Computed values

| Compound | Symmetry | System | Functional | Remark | Result |
|---|---|---|---|---|---|
| Nb | Im3̄m | suspended (110)-oriented film, 1.17 nm in thickness,, thickness: 5 atomic layers, adsorbate: H (ordered, top side only), coverage: 6.4 atoms/nm² | r²SCAN | - | height of H above the film's highest atom 1.05 Å; shortest distance from adsorbed H to Nb 2.05 Å |
| amorphous oxide with a metal composition of In:Ga:Zn = 1:1:2 | - | Ga atom (bonded to 4 O; 3.55 Å from the defect) at an O vacancy (charge 0; the missing O was bonded to 1 Ga and 2 Zn; nearest metals Zn at 1.6 Å, Ga at 1.6 Å, Zn at 2.1 Å, Zn at 3.3 Å and Ga at 3.3 Å) | LAK on r²SCAN geometries | such values missed their lab check; a learned potential made the glass; includes a lasting rearrangement of the glass | quadrupole coupling C_Q of ⁷¹Ga -19.8 MHz |
| corundum (Al₂O₃) | - | Pt replacing Al (Pt_Al), N↑ − N↓ equivalent to 2 μB at q = -1 and 1 μB at q = -2 | HSE | one charge is never the lowest (negative U) | mass-weighted displacement ΔQ between the charge states (-1/-2) 8.57 amu^½ Å; largest displacement of an atom between the charge states (-1/-2) 0.58 Å |
| Zn₂SnO₄ (P₄₁₂₂) with Cl at 3.1×10²¹ cm⁻³ on 6.25% of O sites | - | periodic array of neutral dopants, site beside 3 Zn and 1 Sn, at the undoped r2SCAN lattice, no spin-orbit coupling | HSE06 on r²SCAN geometries | not checked against measurements | Fermi level above the conduction band edge (undoped host with as many electrons in rigid bands) 1.938 eV; density of states at the Fermi level (undoped host with as many electrons in rigid bands) 3.4e+21 per eV per cm³ |
| monoclinic HfO₂ | - | Si replacing Hf next to the Cu interstitial (Si_Hf–Cuᵢ), charge +2, spin 1/2, about C1 symmetry, nucleus: Hf with 7 O at 2.04 to 2.26 Å, 3.97 Å from the atom with the most spin | PBEsol on HSE06 geometries | - | net spin on the atom (in its Voronoi cell) 0.004 electrons |
| Zr substituting for Al at the Σ5 (210)[001] symmetric tilt grain boundary in CsCl-type NiAl | - | one Zr atom per 0.37 nm² of GB area, tension normal to the GB at 0 K, lateral lattice parameters fixed, 88-site bicrystal, minimum width 5.7 Å, GB spacing 14 Å | RPBE | not checked against measurements; usually a few % past an instability | ideal tensile strength (the highest normal stress) 16.3 GPa |
| gas-phase ligand exchange Ir(acac)(cod) + AlCl3 → Ir(cod)Cl + Al(acac)Cl2 | - | acac: acetylacetonate, cod: 1,5-cyclooctadiene | transition-state theory with Eckart tunneling on ωB97M-V//ωB97X-D3(BJ) | not checked against measurements; a lower saddle may exist; overstated, as the saddle lies below the reactants | log10 of the rate constant in cm³ molecule⁻¹ s⁻¹ (100 °C, high-pressure limit) -12.6; log10 of the rate constant in cm³ molecule⁻¹ s⁻¹ (200 °C, high-pressure limit) -13.2; log10 of the rate constant in cm³ molecule⁻¹ s⁻¹ (300 °C, high-pressure limit) -13.6; log10 of the rate constant in cm³ molecule⁻¹ s⁻¹ (400 °C, high-pressure limit) -13.8 |
| clean (110) surface of molybdenum | - | band of the rock of CH3 bonded to N (mixed with the antisymmetric N-C stretch of CH3 bonded to N; the 4th highest in wavenumber of 4 such; one mode per cell) at the reacting site before the step NMe2* + H* → HNMe2 (earlier: HNMe2 dissociates at a bond to H), lateral cell size 1.1 nm² | r²SCAN+rVV10 | - | share of the named motion in the band 46 % |
| W substituting for Al at the Σ5 (310)[001] symmetric tilt grain boundary in θ-CuAl2 | - | solute coverage of 1.1 nm⁻² | GGA-PBEsol | not checked against measurements; may include another fault beside the boundary | segregation energy from the same sort of site in bulk CuAl2 (negative if bound) (most stable site) -0.51 eV |
| TaC | Fm-3m | free-standing 0.42 nm diameter [110] nanowire, 4 atoms per repeat, as Ta2C2 | RPBE on rescaled r²SCAN geometries | - | largest atomic magnetic moment 0.46 μB; lowest atomic magnetic moment (negative if opposed to the largest) -0.04 μB; net sum of the atomic magnetic moments (per 4-atom cell) 0.84 μB |
| cubic BAs | F-43m | As on B's site, net spin 1 μB at charge +1 and 0 μB at charge 0 | HSE | such barriers missed their lab check, and real ones can be far lower | Marcus capture barrier (electron capture at charge +1) 1.00 eV |
| B on C's site with added H near the interface of SiO2 on the polar faces of 4H-SiC | - | 1.3 Å into the 4H-SiC from interface 1, the Si face, (0001), of 4H-SiC against SiO2 | HSE | one site in one model; its depth differs with its charge | net spin moment (charge state +1) 1 μB; largest Hirshfeld spin of one atom, on B (charge state +1) 0.29 μB |
| the reaction Ta(CH3)NCl2* + H* → TaNCl2* + CH4* on N-terminated ε-TaN(10-11) | - | - | r²SCAN+rVV10//rev-vdW-DF2 | this method puts whole depositions too far uphill | reaction energy (each species adsorbed separately) 0.31 eV |
| gas-phase dissociation Ge(dmae)2⁻ (rearranged) → Ge(dmae)⁻ (rearranged) + dmae | - | dmae: 2-dimethylaminoethoxo | ωB97M-V//ωB97X-D3(BJ) | not checked against measurements; the ion is at best metastable | dissociation energy at 0 K 3.40 eV |
| the aqueous equilibrium [Y(NO3)(H2O)7]²⁺ ⇌ [Y(NO3)(OH)(H2O)5]⁺ + H2O + H⁺ | - | ligand, in any protonation state: nitrate | r²SCAN-D4/SMD//B3LYP-D4 with 12 explicit outer waters | the same calculation in ωB97M-V/SMD missed its lab check; the method's mean absolute error on like measurements is 2.6 log units | pKa at 25 °C 5.3 |
| Ru-site S at the coincidence interface of RuAl(110) on O-terminated α-quartz SiO₂(0001) | - | solute coverage 1 atom per 1.26 nm², 10:6 coincidence cell, 0° rotation, SiO₂ strained 1.1% and -1% | r²SCAN | this method missed its lab check; an idealized interface, with no sites tried inside the SiO2; the partner has distorted; may not be fully relaxed; the host has moments that may be an artifact; the interface was relaxed in a higher electronic state; the conductor would break within itself first; the fracture surfaces are metastable; the bare oxygen-rich face may have a lower form | Rice-Wang change in the work of separation per solute atom (negative if embrittling) (solute on the RuAl fracture surface) 0.29 eV; change in the work of separation per area (solute on the RuAl fracture surface) 0.04 J/m² |